CaAgP in P6̄2m, Ca-on-Ag antisite defect
functional: r2SCAN with HSE06 band edges
donor level (+/0) above E_v: 0.15 eV
donor level (+/0) below E_c: 0.01 eV